First-principles data

formula & symmetry & system & method & remark & result \\
\hline
Al0.83Sc0.17N in the zinc blende structure with compensating vacancy concentrations of 4.17% on the cation sublattice and 4.17% on the nitrogen sublattice & - & zero external stress, random alloy modelled by one Al38Sc8N46 SQS & PBEsol & - & lattice constant a 4.464 Å \\
the aqueous conversion of [Ce(H3SiO4)(OH)(H2O)6]⁺ (square antiprismatic, doublet, ligand bound by 1 O, protonated at O ×3) to [Ce(H3SiO4)(OH)(H2O)4]⁺ (octahedral, doublet, ligand bound by 1 O, protonated at O ×3) & - & balanced by liquid water; ligand, in any protonation state: silicate & PBE0-D3(BJ)/SMD//B3LYP-D4 with no outer waters & not checked against measurements & standard Gibbs energy change at 25 °C 2.7 kJ/mol \\
a-TiO2 surface terminated by OH (4.1 nm⁻²), with Ru(PhEt)(Et-chd) anchored through Ru to the O of a surface O-H group whose H has moved to the Et-chd ligand & - & reaction Ru(PhEt)(Et-chd·H)* + H2 → RuH(PhEt)(Et-chd·H)* + H* (with that H on an atom that held the fragment), slab cell with a surface area of 1.46 nm² & optB88-vdW//r2SCAN+rVV10 & not checked against measurements; a lower path may exist; one patch of a glass that a learned potential made; the precursor's own reaction is doubtful & activation barrier (from the adsorbed state) 1.17 eV; transition-state energy (relative to the separated reactants) 1.04 eV \\
near-interface Mg_Ga in a-SiO2/a-InGaZnO4 (model 2) & - & depth in a-InGaZnO4 = 3.9 Å, relative to interface 1 & HSE06 & one site in one model; this method missed its lab check & transition level above valence band of amorphous InGaZnO4 (+1/-1) 1.38 eV \\
gas-phase dissociative electron attachment e⁻ + AlMeCl2 → AlMeCl⁻ + Cl & - & - & PBE0-D3(BJ)//ωB97X-D3(BJ) & not checked against measurements & thermochemical threshold energy at 0 K 3.56 eV \\
α-cristobalite SiO2(101) with 4.9 single silanols per nm² & - & N atom (in C12H33N4Ti; bonded to 2 C and Ti; N-C 1.45 to 1.46 Å, N-Ti 1.98 Å) of reacted Ti(NEtMe)4 (turned into C12H33N4Ti (with H from the slab, on O)), coverage 0.61 per nm² & PBEsol ΔSCF on r2SCAN+rVV10 geometries & its lab check passed, but had no case like this; other products may be lower & core-level N 1s binding energy (from the vacuum level of the adsorbate-free surface, calibrated to one measured line) 402.82 eV \\
B substituting for Si at the Σ3 (112)[1-10] symmetric tilt boundary in fluorite CoSi2 & - & 1 solute atom per 1.04 nm² & RPBE & not checked against measurements & segregation energy from a substitutional site in bulk CoSi2 (negative if bound) (most stable site) -0.73 eV \\
GaAl7N8 & Cm & P on Al's site, an ordered alloy, on the 4b site with 4 N neighbours at a mean 1.89 Å & r2SCAN with HSE06 band edges & a further charge may be stable & highest stable charge 2 e; lowest stable charge -2 e \\
free-standing (001) slab of polar orthorhombic (Pca21) ZrO2 with 6 cation layers & - & polar axis [001], (1×2) surface cell of 53 Å² with 3 × (OH⁻ adsorbed on the P+ surface, H⁺ on the P− surface) & PBEsol on r2SCAN+rVV10 geometries & not checked against measurements; sensitive to the arrangement of H & vacuum level at the polarization's positive face minus that at its negative face 0.49 eV \\
amorphous In-Ga-Zn oxide (In:Ga:Zn = 5:1:6) & - & In atom (with a share of the trapped electrons; neighbours O at 2.18, 2.25 and 2.27 Å; nearest metal Zn at 2.56 Å; 3.16 Å from the defect) at an O vacancy holding one H (charge -1; as H on metal; the missing O was bonded to 2 In and 2 Zn; nearest metals Zn at 1.9 Å, In at 2.1 Å, In at 2.1 Å, Zn at 2.5 Å and In at 3.2 Å) & r2SCAN ΔSCF & not checked against measurements; a learned potential made the glass; it may ionize in a larger cell; metals trap two of the electrons, and in HSE06 such forms are almost never as stable as charge +1; without the cell's charged background, about 0.2 eV higher per unit of positive charge & core-level In 3d binding-energy shift (relative to its element's mean in the defect-free film) -0.39 eV \\
non-crystalline In–Ga–Zn oxide with [In]:[Ga]:[Zn] = 3:1:2 & - & O atom (bonded to 3 In and 1 Zn; 2.71 Å from the defect) at an O vacancy holding one H (charge +1; as H on metal; the missing O was bonded to 2 In and 2 Zn; nearest metals Zn at 1.8 Å, In at 2.1 Å, In at 2.5 Å, Zn at 2.6 Å and In at 3.1 Å) & r2SCAN & such values missed their lab check; a learned potential made the glass & quadrupole coupling C_Q of ¹⁷O -2.38 MHz; field-gradient asymmetry η 0.71 \\
individual Cl atom on a defect-free, free-standing trigonal prismatic (1H) WS2 monolayer & - & at the saddle point for passage through the sheet & r2SCAN+rVV10 & - & calculated gap between the filled and empty levels at Γ (in a periodic sheet of 81 atoms) 0.27 eV \\